| Crystal | Space group | System | Method | Mass-weighted structural difference ΔQ = (Σ m_i ΔR_i²)^½ between charge states -1 and -2 [amu^½ Å] | Maximum atomic displacement between charge states -1 and -2 [Å] |
|---|---|---|---|---|---|
| monoclinic hafnium(IV) oxide | P2₁/c, no. 14 | chromium on the hafnium site, N↑ − N↓ equivalent to 3 μB at q = -1 and 4 μB at q = -2 | HISS | 5.80 | 0.61 |